First-principles data

With HSE06, we obtain for As on Ga's site with added H near the interface of Al2O3 on cation-terminated In0.5Ga0.5As(001) (9.3 Å into the In0.5Ga0.5As from interface 2, the lower cation-terminated (001) face of In0.5Ga0.5As against Al2O3) (remark: one site in one model; the passivant doesn't stay bonded at the defect; not checked against measurements) a binding energy of H referenced to interstitial H (7.3 Å into In0.5Ga0.5As), Fermi energy at the VBM of In0.5Ga0.5As, positive = bound of 0.35 eV, an energy gained by moving H from an interstitial site 7.3 Å into In0.5Ga0.5As to the bound site, EF at the gap centre of In0.5Ga0.5As of 0.75 eV and a H trapping energy relative to the H interstitial 7.3 Å into In0.5Ga0.5As (positive = bound), EF = EC of In0.5Ga0.5As of 0.94 eV.